DFT results

We ran SevenNet-l3i5 (machine-learned potential) on SnInCu6 (space group P-6m2, hexagonal) and found that its volume is 14.4 Å^3/atom.
We ran HSE12s on GaRhLi2 (space group F-43m, cubic) and found that its calculated energy gap is 0.00 eV.